Simulation summary

## In2BP3 in I-4m2, no. 119, under uniaxial strain of -3% in the [001] direction
r²SCAN results
mean atomic volume: 20 Å³/atom

## Mg2ZnO3 in P3m1, at 12 GPa
PET-OMat-S (machine-learned potential) results
mean atomic volume: 11 Å³/atom

## Ag2Zn2In2Se5S in P1, no. 1
SevenNet-0+D3(BJ) (machine-learned potential) results
mean atomic volume: 25 Å³/atom

## HfAuIn in F-43m, no. 216
PET-OMat-S (machine-learned potential) results
mean atomic volume: 22 Å³/atom

## In4As3Sb in P3m1, no. 156
PBEsol results
mean atomic volume: 30 Å³/atom

## Mg2Pd3Sb in P-3m1
r2SCAN+SOC results
mean atomic volume: 17 Å³/atom

## TaSi in Pnma, no. 62
r²SCAN results
mean atomic volume: 15 Å³/atom

## CaLaCoGa in F-43m
r²SCAN results
remark: not the ground state
mean atomic volume: 24 Å³/atom